Computed values

formula; system; method; remark; result
a (111) superlattice of perovskite SrTiO3 and CaZrO3; 2 and 2 cation planes in turn, stress-free, space group R3; r2SCAN+rVV10; not checked against measurements; "mean Zr–X distance (X = bonded atom) 2.081 Å; shortest Zr–ligand distance 2.028 Å; effective co-ordination number of zirconium 5.9; greatest distance of any Zr atom from its ideal site 0.13 Å; greatest distance of any O atom from its ideal site 0.55 Å"
180° ferroelectric domain wall parallel to (010) in the polar orthorhombic (Pca2_1) phase of ZrO2; -2% biaxial strain ⊥ polar axis, tetragonal motif kept, polar layers shifted half a cell; r2SCAN+rVV10; -; "mean Zr bond length inside a domain 2.143 Å; mean bond distance around Zr atoms at the domain wall 2.176 Å; mean bond length of Zr at the moving wall's transition state 2.221 Å"